Relaxed structures from a DFT study of these cases:
- a Si dangling bond (backed by three Si, a centre of the Pb family) with added H near the interface of HfO2/SiO2 on Si(110)
- a Si dangling bond (backed by three Si, a centre of the Pb family) near the interface of HfO2/SiO2 on Si(110)

They can include metastable forms and reference structures, such as a clean host or a free molecule. Learned potentials proposed many of the starting structures, and made any amorphous part.

A periodic cell (H4Hf34O130Si122, charge +1, net moment 1 μB), relaxed in r2SCAN:
290
Lattice="10.8885 0 0 0 11.549 0 -0.6497 0.8591 35.8661" pbc="T T T"
Si 2.393 5.848 0.147
Si 6.698 7.968 0.239
Si 2.54 9.863 0.229
Si 6.75 3.957 0.328
Si 8.014 5.993 0.252
Si 1.172 7.909 0.302
Si 7.893 10.029 0.32
Si 2.575 2.133 0.445
Si 1.22 0.223 0.542
Si 6.485 0.373 0.508
Si 8.093 2.043 0.498
Si 1.092 3.939 0.515
Si 3.915 5.961 2.065
Si 5.297 7.903 2.166
Si 3.875 9.8 2.21
Si 5.348 4.065 2.258
Si 9.326 5.978 2.255
Si 10.719 7.91 2.27
Si 9.319 9.849 2.253
Si 5.171 0.202 2.389
Si 10.759 0.163 2.437
Si 9.427 2.095 2.402
Si 3.921 2.181 2.357
Si 10.689 4.049 2.429
Si 2.586 5.982 4.1
Si 6.606 7.894 4.146
Si 6.628 0.187 4.233
Si 7.979 2.115 4.245
Si 6.651 4.072 4.215
Si 8.002 5.991 4.196
Si 1.179 7.891 4.199
Si 2.561 9.789 4.187
Si 7.986 9.805 4.197
Si 1.237 0.186 4.294
Si 2.538 2.154 4.253
Si 1.199 4.089 4.293
Si 5.274 0.197 6.145
Si 5.282 4.06 6.128
Si 3.904 5.981 6.085
Si 9.35 5.991 6.13
Si 5.274 7.887 6.087
Si 10.734 7.893 6.142
Si 3.924 9.818 6.122
Si 9.348 9.813 6.134
Si 10.715 0.19 6.151
Si 3.923 2.14 6.151
Si 9.358 2.132 6.171
Si 10.718 4.065 6.21
Si 1.213 0.201 8.028
Si 7.987 5.981 8.041
Si 6.601 7.894 8.022
Si 6.623 0.208 8.07
Si 2.565 2.131 8.071
Si 7.997 2.128 8.103
Si 1.198 4.058 8.139
Si 6.629 4.056 8.059
Si 2.573 5.966 8.062
Si 1.218 7.909 8.057
Si 2.577 9.823 8.066
Si 7.97 9.807 8.059
Si 9.404 6.006 9.915
Si 5.244 7.887 9.949
Si 10.686 11.725 9.869
Si 3.884 2.144 10.026
Si 9.39 2.132 10.023
Si 5.303 4.031 10.007
Si 3.905 5.94 10.03
Si -0.14 7.919 9.972
Si 3.901 9.834 10.037
Si 9.336 9.821 9.981
Si 5.265 11.755 9.989
Si -0.165 4.071 10.079
Si 2.354 2.167 11.845
Si 6.844 4.036 11.812
Si 8.089 6.003 11.816
Si 6.693 7.889 11.779
Si 1.105 11.736 11.756
Si 1.233 7.878 11.886
Si 6.659 11.782 11.877
Si 8.106 2.063 11.998
Si 2.539 5.939 11.992
Si 2.52 9.844 11.982
Si 8.033 9.826 11.957
Si 1.016 4.079 12.143
Si 5.361 4.095 13.538
Si 5.143 0.446 13.631
Si 3.805 2.351 13.603
Si 5.385 8.003 13.687
Si -0.13 11.721 13.717
Si 4.048 6.018 13.814
Si 9.276 6.007 13.826
Si -0.069 7.785 13.808
Si 4.09 9.931 13.772
Si 9.491 9.695 13.865
Si 9.213 1.906 14.134
Si 10.443 3.997 14.176
O 1.243 11.876 14.669
H 5.818 0.762 14.893
H 8.281 6.218 14.914
O 6.376 8.334 14.945
O 3.264 2.789 15.127
O 5.613 3.962 15.202
O 0.854 7.806 15.197
O 3.486 5.477 15.293
O 8.764 9.33 15.302
O 8.227 1.481 15.404
O 3.87 9.686 15.391
O 0.263 4.243 15.665
Si 4.087 4.034 15.86
Si 7.274 9.23 15.947
O 6.839 10.793 16.079
Si 1.258 11.548 16.246
O 0.437 10.158 16.369
Si 7.605 0.579 16.636
Si 0.925 8.629 16.585
Si 3.45 9.917 16.921
O 2.708 11.362 16.919
O 0.501 1.161 17.006
Si -0.125 4.514 17.209
O 2.416 8.69 17.212
O 9.407 5.399 17.348
O 4.034 3.921 17.441
O 7.175 8.495 17.357
O 6.52 1.408 17.528
O 8.784 11.636 17.631
O -0.063 8.032 17.682
O 10.414 3.174 18.035
O 1.069 5.268 18
O 4.536 9.938 18.115
Si 0.474 1.934 18.406
O 7.049 5.892 18.629
Si 8.639 5.763 18.706
O 1.933 2.317 19.009
Si 6.506 1.803 19.115
O 8.981 7.337 19.166
Hf 6.848 7.938 19.201
Si 10.478 8.012 19.243
O 7.303 3.169 19.332
Hf 3.649 3.721 19.37
Hf 9.115 11.137 19.504
O -0.115 1.014 19.637
Si 1.256 5.558 19.611
O 4.771 7.91 19.665
Si 4.23 9.489 19.671
O 4.998 2.059 19.752
O 2.842 5.59 19.847
O 7.714 9.626 19.885
O 7.255 0.614 19.973
O 0.594 7 19.991
O 10.381 9.455 19.968
O 8.998 4.988 20.083
O 2.732 9.813 20.127
O 0.58 4.377 20.475
O 5.025 4.783 20.505
Hf 7.001 4.55 20.728
O 5.234 10.121 20.764
O 6.708 6.723 21.009
Hf 1.612 1.465 21.077
O 2.994 2.964 21.145
Hf 4.489 6.643 21.426
O 9.036 11.298 21.536
Hf 6.916 10.77 21.625
O 3.179 12.036 21.792
Hf 10.099 4.666 21.926
Hf 4.59 2.111 21.994
O 3.088 7.97 22.017
O 0.724 11.205 21.99
O 6.395 3.06 22.055
O 9.55 7.446 22.084
Hf 2.49 10.002 22.146
Hf 9.998 9.436 22.235
O 8.078 5.028 22.529
O 7.802 9.211 22.6
O 5.657 12.015 22.631
O 9.449 2.878 22.682
O 1.017 2.169 22.826
O 3.402 5.578 22.798
Hf 7.741 7.127 22.815
O 0.948 8.786 22.949
O 0.523 5.55 22.995
O 5.609 7.405 23.1
Hf 10.14 0.885 23.233
Hf 1.783 6.983 23.459
O 3.758 2.895 23.728
Hf 7.582 2.916 23.749
O 3.787 10.024 23.759
O 8.231 0.978 23.884
O 9.795 10.495 23.894
O 5.985 4.689 24.442
Hf 4.018 4.839 24.538
Hf 4.884 8.496 24.622
O 6.293 10.13 24.62
Hf 4.972 11.682 24.582
Hf 1.907 2.301 24.744
O 6.051 1.883 24.793
O 8.342 6.739 24.753
O 3.336 7.126 24.834
O 0.186 1.155 25.011
O 3.13 0.773 25.256
O 2.08 4.283 25.271
O 0.687 6.817 25.362
Hf 8.28 10.543 25.408
O 7.965 3.524 25.645
Hf 7.156 5.452 26.013
O 5.868 7.087 25.997
O 9.727 9.231 26.009
Hf 9.8 7.35 26.124
O 8.868 12.039 26.485
O 3.894 5.419 26.649
O 4.516 9.243 26.6
O 5.274 11.811 26.639
Hf 6.453 2.347 26.739
Hf 1.748 5.683 26.805
O 1.598 2.053 26.884
Hf -0.109 12.071 27.049
O 7.375 9.826 27.068
O 4.403 2.57 27.176
O 8.58 6.148 27.333
Hf 3.255 0.799 27.408
O 6.234 4.28 27.4
O 1.739 10.844 27.374
Hf 4.463 7.343 27.46
O 0.14 4.67 27.564
O 2.451 7.553 27.605
Hf 5.735 10.208 27.922
O -0.119 7.415 27.988
Hf 1.123 9.047 28.258
Hf 4.396 4.182 28.411
O 6.804 1.658 28.528
O -0.429 1.754 28.491
O 2.457 4.563 28.475
O -0.506 10.453 28.465
Hf 1.037 3.047 28.694
O 5.357 8.505 28.943
Hf 9.772 5.676 28.975
O 4.903 6.059 29.028
O 4.297 11.439 29.015
O 2.636 1.839 29.259
O 8.028 11.3 29.643
O 8.252 4.63 29.732
Si 9.491 10.632 29.815
Si 7.305 1.166 29.969
O 0.192 4.337 30.131
O 1.735 8.982 30.074
O 4.689 3.294 30.303
O 9.17 9.16 30.299
Hf 4.105 1.142 30.584
O 8.343 2.194 30.633
Hf 5.354 7.215 30.634
O 9.755 6.74 30.652
O 6.03 0.915 30.925
O -0.486 11.456 30.864
Si 8.17 3.746 31.074
O 7.222 7.509 31.053
Si 8.78 7.892 31.192
O 3.99 8.4 31.379
Si 2.395 8.486 31.483
O 0.423 2.299 31.631
Si 0.05 3.885 31.697
Si 5.19 4.045 31.701
O 4.815 5.59 31.712
O 6.786 3.901 31.888
O 1.796 7.031 31.88
Si -0.232 0.881 32.108
O 9.39 4.079 32.117
O 3.276 11.77 32.112
O 1.103 4.646 32.662
O 9.003 8.351 32.735
O 1.985 9.492 32.673
O 4.417 3.091 32.797
O 9.27 1.103 32.912
Si 1.292 6.19 33.15
Si 2.267 11.017 33.121
O 0.84 11.768 33.11
O -0.169 6.631 33.662
Si 9.583 7.686 34.06
Si 4.341 3.051 34.42
O 2.28 6.404 34.449
Si 8.949 1.151 34.48
O 2.747 10.945 34.689
O 8.124 2.49 34.9
O 2.797 3.063 34.906
O 5.099 4.401 34.938
O 8.421 6.888 34.861
H 5.136 8.798 34.923
O 8.17 11.329 34.888
O 5.019 1.684 34.992
O 10.242 8.838 34.994
O -0.529 1.265 35.227
H -0.514 4.615 35.253

A periodic cell (H4Hf34O130Si122, charge +2), relaxed in r2SCAN:
290
Lattice="10.8885 0 0 0 11.549 0 -0.6497 0.8591 35.8661" pbc="T T T"
Si 2.393 5.841 0.134
Si 8.015 5.99 0.243
Si 6.689 7.965 0.232
Si 2.544 9.86 0.218
Si 6.744 3.956 0.324
Si 1.166 7.91 0.294
Si 7.888 10.024 0.313
Si 2.572 2.13 0.433
Si 1.214 0.219 0.536
Si 6.476 0.374 0.502
Si 8.094 2.038 0.491
Si 1.081 3.938 0.505
Si 3.908 5.96 2.059
Si 5.295 7.897 2.16
Si 3.868 9.801 2.206
Si 9.314 9.848 2.248
Si 3.913 2.183 2.349
Si 5.348 4.062 2.257
Si 9.322 5.979 2.251
Si 10.721 7.905 2.268
Si 5.168 0.199 2.387
Si 10.76 0.158 2.436
Si 9.422 2.095 2.399
Si 10.691 4.045 2.426
Si 2.587 5.979 4.096
Si 6.601 7.897 4.14
Si 6.621 0.19 4.231
Si 2.538 2.15 4.249
Si 7.978 2.112 4.242
Si 6.646 4.073 4.214
Si 8 5.987 4.193
Si 1.175 7.891 4.198
Si 2.559 9.785 4.184
Si 7.984 9.803 4.192
Si 1.233 0.188 4.294
Si 1.197 4.091 4.292
Si 5.272 0.195 6.147
Si 5.281 4.057 6.129
Si 3.9 5.982 6.083
Si 9.346 5.994 6.128
Si 5.273 7.883 6.083
Si 10.731 7.892 6.14
Si 3.918 9.822 6.122
Si 9.343 9.815 6.131
Si 10.712 0.188 6.15
Si 3.918 2.143 6.152
Si 9.354 2.135 6.171
Si 10.717 4.063 6.208
Si 1.206 0.206 8.028
Si 7.988 5.977 8.042
Si 6.598 7.896 8.019
Si 6.62 0.209 8.073
Si 2.561 2.131 8.071
Si 7.997 2.126 8.104
Si 1.191 4.064 8.141
Si 6.625 4.059 8.062
Si 2.57 5.966 8.061
Si 1.213 7.913 8.055
Si 2.574 9.823 8.066
Si 7.969 9.805 8.057
Si 9.4 6.012 9.92
Si 5.242 7.886 9.946
Si 10.683 11.72 9.871
Si 3.88 2.148 10.028
Si 9.383 2.137 10.031
Si 5.3 4.032 10.009
Si 3.898 5.946 10.03
Si -0.138 7.919 9.975
Si 3.896 9.838 10.039
Si 9.329 9.823 9.983
Si 5.263 11.754 9.991
Si -0.164 4.067 10.088
Si 2.349 2.16 11.84
Si 6.838 4.048 11.812
Si 8.09 6.008 11.823
Si 6.688 7.898 11.775
Si 1.096 11.736 11.759
Si 1.226 7.883 11.894
Si 6.653 11.788 11.884
Si 8.102 2.065 12.006
Si 2.536 5.934 11.996
Si 2.525 9.84 11.989
Si 8.037 9.827 11.965
Si 1.01 4.081 12.155
Si 5.358 4.089 13.54
Si 5.144 0.449 13.643
Si 3.791 2.356 13.605
Si 5.392 7.997 13.691
Si -0.129 11.729 13.723
Si 4.033 6.025 13.823
Si 9.27 6.008 13.835
Si -0.067 7.78 13.821
Si 4.088 9.935 13.791
Si 9.492 9.7 13.878
Si 9.201 1.91 14.144
Si 10.442 3.996 14.189
O 1.243 0.356 14.664
H 5.793 0.813 14.907
H 8.27 6.207 14.92
O 6.396 8.336 14.927
O 3.258 2.792 15.124
O 5.603 3.97 15.197
O 0.859 7.798 15.199
O 3.476 5.473 15.29
O 8.77 9.326 15.308
O 8.217 1.484 15.402
O 3.896 9.664 15.402
O 0.264 4.249 15.665
Si 4.08 4.034 15.871
Si 7.276 9.233 15.953
O 6.839 10.797 16.051
Si 1.267 11.554 16.241
O 0.453 10.159 16.333
Si 7.601 0.575 16.642
Si 0.927 8.632 16.588
Si 3.457 9.915 16.931
O 2.725 11.363 16.891
O 0.506 1.154 17.012
Si -0.126 4.517 17.216
O 2.418 8.693 17.212
O 9.405 5.399 17.342
O 4.03 3.917 17.443
O 7.163 8.498 17.354
O 6.513 1.401 17.526
O 8.784 11.626 17.621
O -0.072 8.051 17.677
O 10.416 3.17 18.025
O 1.069 5.275 17.994
O 4.539 9.945 18.123
Si 0.475 1.933 18.413
O 7.046 5.898 18.617
Si 8.635 5.765 18.703
O 1.934 2.315 19.01
Si 6.501 1.803 19.118
O 8.981 7.338 19.159
Hf 6.845 7.936 19.211
Si 10.473 8.017 19.244
O 7.297 3.171 19.322
Hf 3.649 3.723 19.385
Hf 9.11 11.138 19.508
O -0.12 1.014 19.637
Si 1.258 5.564 19.609
O 4.769 7.912 19.665
Si 4.231 9.49 19.682
O 4.995 2.057 19.753
O 2.843 5.591 19.842
O 7.713 9.627 19.88
O 7.254 0.614 19.97
O 0.598 7.008 19.98
O 10.379 9.46 19.966
O 8.995 4.986 20.075
O 2.733 9.819 20.129
O 0.577 4.383 20.467
O 5.026 4.785 20.507
Hf 7.001 4.548 20.728
O 5.238 10.118 20.772
O 6.713 6.724 21.004
Hf 1.613 1.459 21.083
O 2.993 2.964 21.149
Hf 4.491 6.646 21.435
O 9.035 11.299 21.535
Hf 6.919 10.771 21.634
O 3.181 12.036 21.799
Hf 10.101 4.666 21.925
Hf 4.591 2.112 22.003
O 3.09 7.972 22.016
O 0.724 11.204 21.99
O 6.398 3.058 22.052
O 9.555 7.445 22.078
Hf 10.003 9.436 22.237
Hf 2.493 10.001 22.154
O 8.081 5.029 22.525
O 7.806 9.208 22.595
O 5.66 12.017 22.634
O 9.451 2.879 22.68
O 1.019 2.169 22.827
O 3.404 5.577 22.798
Hf 7.747 7.126 22.816
O 0.527 5.548 22.993
O 0.951 8.785 22.953
O 5.615 7.405 23.098
Hf 10.141 0.887 23.238
Hf 1.784 6.981 23.462
O 3.761 2.898 23.73
Hf 7.584 2.917 23.75
O 3.791 10.022 23.763
O 8.233 0.979 23.885
O 9.793 10.494 23.893
O 5.99 4.69 24.439
Hf 4.023 4.843 24.541
Hf 4.891 8.495 24.625
O 6.301 10.129 24.618
Hf 4.978 11.681 24.586
Hf 1.91 2.302 24.746
O 6.052 1.884 24.794
O 8.348 6.745 24.753
O 3.342 7.123 24.833
O 0.188 1.154 25.012
O 3.135 0.774 25.257
O 2.084 4.285 25.273
O 0.69 6.818 25.361
Hf 8.286 10.542 25.414
O 7.97 3.524 25.644
Hf 7.162 5.451 26.012
O 5.872 7.085 25.997
O 9.743 9.238 26.015
Hf 9.805 7.355 26.125
O 8.868 12.04 26.49
O 4.524 9.242 26.601
O 5.283 11.81 26.64
Hf 6.461 2.346 26.739
O 3.897 5.42 26.651
Hf 1.751 5.685 26.807
O 1.602 2.051 26.883
O 7.382 9.815 27.07
Hf -0.106 12.069 27.05
O 4.408 2.567 27.175
O 8.585 6.151 27.333
Hf 3.26 0.797 27.406
O 6.238 4.281 27.397
O 1.744 10.843 27.374
Hf 4.469 7.342 27.462
O 0.142 4.667 27.565
O 2.457 7.556 27.606
Hf 5.744 10.205 27.922
O -0.11 7.41 27.988
Hf 1.129 9.047 28.256
Hf 4.4 4.181 28.406
O -0.422 1.749 28.497
O 6.807 1.663 28.533
O 2.461 4.565 28.476
O -0.501 10.451 28.466
Hf 1.043 3.047 28.688
O 5.36 8.506 28.948
Hf 9.777 5.674 28.97
O 4.909 6.058 29.03
O 4.302 11.436 29.015
O 2.642 1.839 29.258
O 8.031 11.3 29.647
O 8.257 4.629 29.733
Si 9.492 10.628 29.813
Si 7.308 1.167 29.972
O 0.197 4.331 30.133
O 1.74 8.986 30.075
O 4.694 3.293 30.3
O 9.17 9.155 30.294
Hf 4.111 1.14 30.576
O 8.348 2.193 30.638
Hf 5.357 7.216 30.632
O 9.762 6.735 30.655
O 6.034 0.917 30.93
O -0.482 11.445 30.869
Si 8.174 3.746 31.073
O 7.225 7.503 31.061
Si 8.783 7.887 31.184
O 3.993 8.397 31.387
Si 2.399 8.488 31.48
O 0.426 2.295 31.641
Si 0.051 3.881 31.695
Si 5.195 4.047 31.692
O 4.816 5.59 31.716
O 6.79 3.901 31.891
O 1.794 7.034 31.881
Si -0.228 0.876 32.105
O 9.393 4.076 32.121
O 3.276 11.777 32.113
O 1.101 4.644 32.667
O 9.012 8.348 32.729
O 1.989 9.491 32.678
O 4.42 3.093 32.794
O 9.271 1.098 32.909
Si 1.295 6.187 33.143
Si 2.267 11.019 33.113
O 0.837 11.766 33.121
O -0.157 6.632 33.685
Si 9.584 7.684 34.053
Si 4.337 3.05 34.408
O 2.287 6.397 34.448
Si 8.94 1.146 34.469
O 2.751 10.948 34.688
O 8.12 2.488 34.897
O 2.794 3.062 34.902
O 5.093 4.396 34.944
O 8.421 6.887 34.859
H 5.126 8.79 34.917
O 8.15 11.329 34.879
O 5.01 1.683 34.993
O 10.229 8.839 35.001
O -0.549 1.248 35.239
H -0.532 4.6 35.252
